Computed values

Q: What does DFT-r2SCAN give for Ba2LuRuO6 (space group Fm-3m)?
A: The highest phonon frequency is 763 cm-1, the mean phonon frequency is 292 cm-1, the Debye temperature of the mean phonon frequency is 560 K, the widest phonon gap is 102 cm-1, the zero point energy is 54.3 meV/atom and the isochoric specific heat at 298 K is 0.318 J/(g K).

Task: estimate the r2SCAN with spin–orbit coupling result for electrons in 2H-lead iodide.
Answer: highest power factor over relaxation time (300 K) 4.2 ×10¹⁰ W/(m K² s), highest power factor over relaxation time (600 K) 12 ×10¹⁰ W/(m K² s) and highest power factor over relaxation time (900 K) 19 ×10¹⁰ W/(m K² s)

Task: estimate the PBEsol with spin–orbit coupling result for BaPt2Al5 (space group Immm).
Answer: superconducting gap 0.046 meV, London penetration depth 52 nm, coherence length 2200 nm, Sommerfeld coefficient with phonon enhancement 8.8 mJ/(K² mol of formula units), states of both spins at Fermi level 0.33 per eV per atom and plasma energy 4.5 eV

Task: estimate the r2SCAN+U result for inverse weberite MnVF5·2H2O.
Answer: formation energy -2.18 eV/atom